Relaxed structures from a DFT study of the aqueous equilibrium [Zn(C3H4N2)2(H2O)4]²⁺ + C3H4N2 ⇌ [Zn(C3H4N2)3(H2O)3]²⁺ + H2O; ligand, in any protonation state: imidazole

They can include metastable forms and fragments. Learned potentials proposed many of the starting structures.

A dissolved species (9 C, 14 H, 6 N, 1 O and 1 Zn atoms, charge +2, singlet), relaxed in B3LYP-D4 in a continuum of water:
31
pbc="F F F"
Zn 0.274 0.169 -0.373
C -0.459 3.393 2.177
C 0.044 2.148 1.904
N -0.21 1.85 0.576
C -0.854 2.893 0.058
N -1.017 3.839 0.999
H -0.468 3.99 3.085
H 0.566 1.453 2.557
H -1.204 2.986 -0.968
C -2.384 -2.196 -2.564
C -1.137 -1.899 -2.079
N -1.221 -0.745 -1.319
C -2.492 -0.352 -1.344
N -3.217 -1.208 -2.086
H -2.745 -3.005 -3.192
H -0.196 -2.425 -2.219
H -2.902 0.524 -0.846
C 3.012 -1.835 2.067
C 2.508 -0.705 1.476
N 1.409 -1.058 0.712
C 1.251 -2.373 0.838
N 2.202 -2.869 1.648
H 3.855 -1.993 2.733
H 2.851 0.324 1.546
H 0.477 -2.973 0.364
O 1.452 0.84 -1.961
H -1.48 4.736 0.857
H -4.218 -1.132 -2.262
H 2.301 -3.849 1.906
H 2.256 1.326 -1.714
H 1.746 0.148 -2.577

A dissolved species (9 C, 16 H, 6 N, 2 O and 1 Zn atoms, charge +2, singlet), relaxed in B3LYP-D4 in a continuum of water:
34
pbc="F F F"
Zn -0.051 -0.053 -0.037
C -2.772 -3.245 -0.082
C -1.803 -2.478 0.512
N -1.428 -1.478 -0.366
C -2.154 -1.636 -1.469
N -2.973 -2.694 -1.328
H -3.326 -4.114 0.264
H -1.355 -2.574 1.497
H -2.109 -1.015 -2.361
C 3.196 1.203 -2.38
C 2.62 0.811 -1.199
N 1.278 0.556 -1.421
C 1.047 0.788 -2.709
N 2.184 1.179 -3.314
H 4.213 1.491 -2.633
H 3.069 0.696 -0.216
H 0.092 0.684 -3.218
C 0.092 1.228 3.963
C -0.08 0.267 2.999
N 0.08 0.852 1.756
C 0.343 2.138 1.962
N 0.358 2.396 3.283
H 0.049 1.186 5.048
H -0.305 -0.79 3.111
H 0.523 2.887 1.193
O -1.515 1.482 -0.853
O 1.35 -1.663 0.733
H -1.194 2.393 -0.76
H 2.222 -1.314 0.98
H -2.368 1.469 -0.391
H -3.63 -3.027 -2.032
H 1.535 -2.345 0.068
H 2.275 1.416 -4.301
H 0.538 3.306 3.703

A dissolved species (9 C, 18 H, 6 N, 3 O and 1 Zn atoms, charge +2, singlet), relaxed in B3LYP-D4 in a continuum of water:
37
pbc="F F F"
Zn 0.224 -0.801 0.27
C -0.338 2.696 2.649
C -0.718 1.775 1.705
N 0.245 0.788 1.625
C 1.191 1.103 2.501
N 0.87 2.249 3.138
H -0.807 3.607 3.01
H -1.608 1.757 1.083
H 2.099 0.539 2.693
C -3.331 0.343 -1.794
C -1.971 0.29 -1.623
N -1.686 -0.476 -0.509
C -2.849 -0.879 -0.014
N -3.863 -0.403 -0.766
H -3.955 0.832 -2.538
H -1.185 0.748 -2.217
H -2.989 -1.499 0.868
C 2.311 1.727 -2.462
C 1.679 1.454 -1.275
N 1.312 0.122 -1.256
C 1.712 -0.401 -2.407
N 2.32 0.54 -3.159
H 2.746 2.638 -2.864
H 1.464 2.118 -0.442
H 1.578 -1.433 -2.722
O -0.605 -2.073 1.934
O 2.188 -1.571 1.058
O 0.225 -2.762 -0.837
H 2.841 -1.688 0.349
H -0.254 -1.808 2.799
H -0.663 -3.149 -0.895
H 2.718 0.39 -4.085
H -0.4 -3.018 1.858
H 1.43 2.701 3.858
H -4.853 -0.573 -0.598
H 2.146 -2.431 1.506
H 0.775 -3.455 -0.439

A dissolved species (9 C, 16 H, 6 N, 2 O and 1 Zn atoms, charge +2, singlet), relaxed in B3LYP-D4 in a continuum of water:
34
pbc="F F F"
Zn -0.058 0.018 0.075
C 2.903 2.507 1.715
C 1.599 2.198 1.428
N 1.564 0.981 0.772
C 2.821 0.562 0.662
N 3.652 1.461 1.221
H 3.356 3.358 2.216
H 0.694 2.758 1.645
H 3.151 -0.362 0.194
C -3.584 0.24 2.341
C -2.46 0.791 1.781
N -1.766 -0.2 1.109
C -2.456 -1.326 1.257
N -3.558 -1.094 1.994
H -4.382 0.666 2.942
H -2.106 1.817 1.815
H -2.189 -2.3 0.854
C 0.934 -1.283 -3.79
C 1.187 -0.596 -2.631
N 0.115 -0.76 -1.774
C -0.77 -1.528 -2.399
N -0.305 -1.861 -3.619
H 1.511 -1.41 -4.702
H 2.056 -0.004 -2.353
H -1.73 -1.852 -2.005
O -0.838 1.997 -0.709
O 0.662 -1.984 0.897
H -0.251 2.373 -1.384
H 0.805 -1.975 1.856
H -0.794 -2.443 -4.297
H 4.667 1.377 1.266
H -4.253 -1.793 2.25
H 1.52 -2.238 0.521
H -1.697 1.906 -1.15

A dissolved species with 12 outer waters (9 C, 40 H, 6 N, 14 O and 1 Zn atoms, charge +2, singlet), relaxed in B3LYP-D4 in a continuum of water:
70
pbc="F F F"
Zn -1.389 1.223 -0.152
C 1.247 3.537 2.158
C 0.019 3.294 1.588
N 0.135 2.218 0.73
C 1.404 1.823 0.779
N 2.101 2.597 1.627
H 1.576 4.276 2.883
H -0.926 3.808 1.74
H 1.829 0.982 0.236
C -4.897 1.556 2.138
C -3.783 2.072 1.527
N -3.102 1.043 0.9
C -3.789 -0.071 1.127
N -4.878 0.205 1.87
H -5.683 2.019 2.729
H -3.428 3.098 1.495
H -3.53 -1.068 0.779
C -0.022 -0.25 -3.828
C -0.098 0.711 -2.85
N -1.028 0.312 -1.91
C -1.5 -0.865 -2.313
N -0.917 -1.232 -3.468
H 0.579 -0.318 -4.731
H 0.448 1.645 -2.754
H -2.242 -1.465 -1.792
O -2.122 3.096 -1.044
O -0.612 -0.715 0.813
H -1.462 3.569 -1.62
H -0.282 -0.502 1.716
H -1.104 -2.116 -3.986
H 3.092 2.451 1.879
H -5.569 -0.477 2.178
H 0.187 -0.952 0.279
H -2.912 2.98 -1.592
O -0.316 4.441 -2.518
H 0.415 4.718 -1.912
H 0.108 3.893 -3.195
O -0.196 -5.387 -3.036
H 0.03 -4.866 -2.223
H 0.645 -5.761 -3.342
O -1.919 -3.11 0.562
H -2.045 -3.515 1.433
H -1.511 -2.226 0.744
O 0.333 -3.957 -0.783
H 0.73 -3.067 -0.939
H -0.508 -3.758 -0.302
O 4.692 1.763 2.453
H 5.133 2.196 3.202
H 5.392 1.624 1.795
O 3.502 -2.145 0.836
H 3.368 -1.607 1.654
H 3.125 -3.034 1.033
O 1.478 -1.46 -0.772
H 1.725 -0.885 -1.512
H 2.303 -1.632 -0.24
O 3.149 -0.552 3.05
H 3.661 0.265 2.878
H 2.212 -0.274 3.127
O 2.265 -4.638 1.086
H 1.524 -4.469 0.454
H 1.836 -4.797 1.94
O -1.304 -3.651 -4.818
H -2.227 -3.917 -4.944
H -0.921 -4.322 -4.196
O 1.611 5.28 -0.74
H 1.321 4.995 0.144
H 2.469 4.844 -0.864
O 0.378 0.018 3.294
H 0.017 -0.446 4.066
H 0.182 0.955 3.455

A dissolved species with 12 outer waters (9 C, 42 H, 6 N, 15 O and 1 Zn atoms, charge +2, singlet), relaxed in B3LYP-D4 in a continuum of water:
73
pbc="F F F"
Zn -0.824 0.149 -0.647
C -1.141 2.299 3.052
C -1.674 1.725 1.922
N -0.646 1.324 1.094
C 0.484 1.651 1.709
N 0.226 2.242 2.891
H -1.604 2.733 3.935
H -2.716 1.573 1.653
H 1.488 1.476 1.336
C -4.733 1.503 -1.727
C -3.363 1.592 -1.698
N -2.855 0.497 -1.028
C -3.898 -0.238 -0.661
N -5.049 0.337 -1.066
H -5.495 2.151 -2.152
H -2.714 2.361 -2.11
H -3.852 -1.173 -0.109
C 0.776 3.506 -2.812
C 0.259 2.895 -1.695
N -0.075 1.592 -2.004
C 0.231 1.414 -3.281
N 0.746 2.549 -3.802
H 1.148 4.511 -2.987
H 0.109 3.302 -0.699
H 0.098 0.497 -3.848
O -1.353 -1.548 0.689
O 1.315 -0.445 -0.332
O -0.752 -1.356 -2.276
H 1.515 -1.161 -0.973
H -1.085 -1.4 1.621
H -1.386 -2.102 -2.149
H 1.06 2.67 -4.763
H -1.026 -2.45 0.473
H 0.951 2.525 3.566
H -6 -0.037 -0.906
H 1.538 -0.822 0.56
H 0.128 -1.782 -2.346
O -7.7 -0.631 -0.653
H -7.934 -0.752 0.281
H -7.882 -1.492 -1.061
O -2.318 -3.577 -1.856
H -3.134 -3.358 -1.38
H -1.698 -3.893 -1.162
O 2.533 2.522 4.557
H 3.096 3.311 4.51
H 2.429 2.348 5.506
O 3.224 1.243 -1.2
H 2.467 0.71 -0.836
H 2.828 2.071 -1.515
O 1.978 -1.501 2.06
H 2.601 -0.841 2.465
H 1.151 -1.447 2.587
O -0.462 -4.128 0.137
H 0.524 -4.039 0.18
H -0.698 -4.755 0.837
O 3.686 0.35 3.09
H 3.278 1.072 3.612
H 4.124 0.804 2.33
O 2.226 -3.629 0.301
H 2.254 -2.92 0.988
H 2.821 -4.327 0.612
O 4.871 1.631 0.956
H 5.737 1.267 0.718
H 4.308 1.504 0.152
O 1.845 -2.428 -2.203
H 2.625 -1.926 -2.544
H 2.155 -2.976 -1.452
O -0.495 -1.268 3.332
H -0.806 -1.949 3.949
H -0.73 -0.422 3.747
O 3.861 -0.743 -3.045
H 3.671 0.041 -2.477
H 3.729 -0.435 -3.955
